Calculated properties

According to HSE06+D3, rhombohedral magnesium scandium telluride (MgSc2Te4) (R-3m) has a volume of 29.0 Å³ per atom.
According to r2SCAN+D3(BJ)-ATM, monoclinic RhClI2 (C2/m) (remark: doubtful) has a static dielectric constant of 7.4.
According to r²SCAN, TlAsF6 (R-3) (-1.5% biaxial strain in the (11-20) plane) (remark: without LO-TO splitting) has a highest zone-center phonon frequency of 668 cm⁻¹.
At the MACE-MPA-0 (machine-learned potential) level, rhombohedral magnesium cadmium oxide (MgCdO2) (R3m) shows a shear modulus (Hill average) of 31.37 GPa, a Young's modulus (Hill average) of 84.84 GPa, an energy relative to the R-3m structure of 38.77 meV/atom, a Poisson's ratio (Hill average) of 0.352, a longitudinal speed of sound in a polycrystal of 5.341 km/s and a transverse speed of sound in a polycrystal of 2.550 km/s.
At the r²SCAN level, ZrAuAl (P63/mmc) (+3% uniaxial strain along [11-20]) shows a calculated band gap of 0.00 eV.
At the r²SCAN level, triclinic AlGaMgSe3Te (P1) shows a calculated band gap of 2.39 eV.
According to SOGGA, orthorhombic Ga2Zn2VZrHf2 (C222) has a volume of 16.4 Å³ per atom.
At the HSE06 level, orthorhombic radium silver chloride (RaAg2Cl6) (Immm) (remark: doubtful: it relaxed to a cell whose proportions differ from the given one's by over 8%) shows a lowest optical phonon at the zone centre (negative if imaginary) of 21.57 cm⁻¹.
At the r²SCAN level, orthorhombic Al3In2As3P2 (Imm2) shows a volume of 24.0 Å³ per atom.
At the r2SCAN0 level, SiGe9 (I-4m2) (+1.6% uniaxial strain along [110]) shows a calculated smallest direct gap of 1.560 eV, an energy relative to the unstrained cell of 2.141 meV/atom and a uniaxial stress, positive in tension of 1.943 GPa.
At the HSE06 level, orthorhombic AlIn4P4Sb (Imm2) shows a lattice constant a of 4.197 Å, a lattice constant b of 4.198 Å, a lattice constant c of 29.70 Å, a density of 4.645 g/cm³, a mean distance to the nearest neighbour of 2.542 Å and a shortest distance from P to its first shell of neighbours of 2.430 Å.
At the WC level, tetragonal scandium sulfide (Sc2S) (P4/nmm) (+1.5% equibiaxial strain in (100), other strain components zero) shows a density of states within about 0.2 eV of the Fermi level of 0.856 states/eV per atom.